F₂ on p(2×1)-O/W(110), 0.5 ML O in threefold hollows, coverage 0.88 per nm², reacted: split into 2 × F (on W), 1 F-F bond opened by vdW-DF2 => shortest bond from adsorbate F to surface W 2.17 Å